DFT-r2SCAN predicts that La-substituted wurtzite AlN (4.17% cation-site substitution) (zero pressure, one Al₄₆La₂N₄₈ SQS) has a static permittivity perpendicular to c (at fixed strain) of 8.64 and a static permittivity along c (at fixed strain) of 10.34.

ωB97X-D3(BJ) predicts that the gas-phase protolysis MoO2Br2 + HN(CH3)2 → MoO2(N(CH3)2)Br + HBr has a Mo-Br distance (reacting bond in the first reactant) of 2.38 Å, a Mo-Br Mayer bond order (reacting bond in the first reactant) of 1.03, a Hirshfeld charge on the Mo in the first reactant of 0.83 e, a H-N distance (reacting bond in the second reactant) of 1.01 Å and a H-N Mayer bond order (reacting bond in the second reactant) of 0.98.